Computed values

According to transition-state theory on r²SCAN+rVV10 (no better than guessing on published processes), the initial uptake of TiCl4 with no inhibitor on pristine Mo(110) compared to a-TiO₂ with a surface OH density of 4.1 per nm² (p_precursor = 10 Pa) (remark: this method missed its lab check on sticking probabilities; first steps on ideal surfaces, not a film's selectivity; one patch of a glass that a learned potential made; this approach missed its lab check on selectivity; uptake on Mo(110) may be too high; uptake on TiO2 may be too high) has a log10 of the uptake rate on Mo(110) over that on TiO2 (150 °C) of 0.0, a log10 of the uptake rate on Mo(110) over that on TiO2 (250 °C) of 0.0 and a log10 of the uptake rate on Mo(110) over that on TiO2 (350 °C) of 0.0.